Calculated properties

bare (100) face of TiN, (cyclopentadienyl)tris(dimethylamido)zirconium adsorbed on a full inhibitor layer of aniline (bound by aniline → C6H6N* + ½ H2; 4.5 per nm²), less one molecule per cell,, A = 1.78 nm² per cell | rev-vdW-DF2//r²SCAN+rVV10 (remark: not checked against measurements) | E<sub>ads</sub> of the molecule (negative = bound) -0.71 eV
bare Cu(111), reaction HfCl4 → HfCl3* + Cl* at a full inhibitor layer of thiophene (bound by thiophene → C4H3S* + ½ H2; 4.7 per nm²), less one molecule per cell,, 1.48 nm² cell | r²SCAN+rVV10 (remark: an unconfirmed saddle; the inhibitors move aside, over an unknown barrier) | reacting Hf–Cl bond distance at the saddle point 3.21 angstrom | reacting Cl–Cu bond distance at the saddle point 2.39 angstrom
amorphous SiO<sub>2</sub> surface bearing 4.1 OH groups per nm², reaction [C8H18O3P]* + Ru(tmm)(CO)3 → [C8H18O3P]Ru(tmm)(CO)2* + CO (Ru(tmm)(CO)3 = tricarbonyl(trimethylenemethane)ruthenium) at a full inhibitor layer of octylphosphonic acid (bound by OctPO3H2 + OH* → PC8H18O3* + H2O; 4.1 per nm²), less one molecule per cell,, A = 1.45 nm² per cell | rev-vdW-DF2//r²SCAN+rVV10 (remark: not checked against measurements; one patch of a glass that a learned potential made; the reference layer relaxed to a lower form; the slab has a lower form) | energy change of reaction from isolated reactants to adsorbed products 1.73 eV
amorphous HfO2 with 6.7 OH per nm², reaction O-H* + Hf(NMe2)4 → O-Hf(NMe2)3* + HNMe2 (Hf(NMe2)4 = tetrakis(dimethylamido)hafnium) at a full inhibitor layer of 2,2,6,6-tetramethyl-3,5-heptanedione (enol) (bound by Hthd + OH* → C11H19O2* + H2O; 1.7 per nm²), 1.19 nm² cell, gas at 10 Pa | transition-state theory on ωB97M-V//r²SCAN+rVV10 (remark: not checked against measurements; a surface atom is drawn up, over an unknown barrier; an unconfirmed saddle; one patch of a glass that a learned potential made; with estimated vibrations) | decadic logarithm of the rate coefficient in s⁻¹ for reaction out of the adsorbed state at 250 °C -7.2
bare W(110), reaction Mo(NMe2)4 → Mo(NMe2)3* + NMe2* (Mo(NMe2)4 = tetrakis(dimethylamido)molybdenum) at a full inhibitor layer of aniline (bound by aniline → C6H6N* + ½ H2; 2.7 per nm²), less one molecule per cell,, 1.48 nm² cell | rev-vdW-DF2//r²SCAN+rVV10 (remark: not checked against measurements; a higher saddle may lie on the way; its electronic state is in doubt) | energy barrier with respect to the adsorbed state 1.49 eV
clean Ru(0001) surface, reaction Hf(NMe2)4 → C8H23HfN4* + H* (by C-H scission; Hf(NMe2)4 = tetrakis(dimethylamido)hafnium) at a full inhibitor layer of 1-hexene (bound by BuCHCH2 → C6H11* + ½ H2; 4.4 per nm²), less one molecule per cell,, A = 1.57 nm² per cell | r²SCAN+rVV10 (remark: not checked against measurements) | transition-state energy referenced to the reactants at infinite separation 0.12 eV | energy barrier with respect to the adsorbed state 1.18 eV | ΔE<sub>TS</sub> = E<sub>TS</sub>(with inhibitor) − E<sub>TS</sub>(without inhibitor), best site on each surface 3.69 eV | energy change of reaction from isolated reactants to adsorbed products -0.53 eV
β-Si<sub>3</sub>N<sub>4</sub>(0001) covered with Cl (6.0 nm⁻²) and NH (6.0 nm⁻²), reaction Cl* + RuO4 → RuO4Cl* (bound by one of its O in the place of that Cl), A = 1.50 nm² per cell | HSE06-D3(BJ)//r²SCAN+rVV10 (remark: not checked against measurements; its electronic state is in doubt) | energy change of reaction from isolated reactants to adsorbed products 0.24 eV
bare a-Al<sub>2</sub>O<sub>3</sub>, bis(cyclopentadienyl)ruthenium adsorbed, A = 1.11 nm² per cell | rev-vdW-DF2//r²SCAN+rVV10 (remark: this method missed its lab check on desorption; includes a rearrangement of the surface; one patch of a glass that a learned potential made) | E<sub>ads</sub> of the molecule (negative = bound) -1.17 eV
a-WO<sub>3</sub> surface (4.1 OH nm⁻²) representing the native oxide of tungsten, dicarbonyl(methylcyclopentadienyl)(nitrosyl)molybdenum adsorbed, 10 Pa gas pressure, 1.46 nm² cell | transition-state theory on rev-vdW-DF2//r²SCAN+rVV10 (remark: not checked against measurements; one patch of a glass that a learned potential made) | log10 of the equilibrium site occupancy (fraction of sites) by the intact molecule at 250 °C, neglecting reactions -7.7
hydroxylated w-ZnO(0001) with 5.6 bridging OH nm⁻², reaction MoO2Cl2 → MoO2Cl* + Cl* at a full inhibitor layer of (dimethylamino)trimethylsilane (bound by SiMe3(NMe2) + H* → SiC3H9* + C2H7N; 2.8 per nm²), less one molecule per cell,, A = 1.44 nm² per cell | optB88-vdW//r²SCAN+rVV10 (remark: not checked against measurements; the polar slab has an unscreened field) | transition-state energy referenced to the reactants at infinite separation -1.80 eV | energy barrier with respect to the adsorbed state 0.44 eV | ΔE<sub>TS</sub> = E<sub>TS</sub>(with inhibitor) − E<sub>TS</sub>(without inhibitor), best site on each surface 1.33 eV | energy change of reaction from isolated reactants to adsorbed products -2.51 eV
native oxide of Co metal (wurtzite CoO(0001) model, 5.7 bridging OH groups per nm²), MoO2Cl2 adsorbed on a full inhibitor layer of aniline (bound by aniline + OH* → C6H6N* + H2O; 3.6 per nm²), A = 1.40 nm² per cell | transition-state theory on rev-vdW-DF2//r²SCAN+rVV10 (remark: not checked against measurements; this method nearly closes the oxide's gap; with estimated vibrations) | Arrhenius E<sub>a</sub> for molecular desorption at 400 °C 1.83 eV | decadic logarithm of the molecular desorption rate constant in s⁻¹ at 250 °C 0.2 | decadic logarithm of the molecular desorption rate constant in s⁻¹ at 400 °C 4.2 | decadic logarithm of the molecular desorption rate constant in s⁻¹ at 550 °C 6.7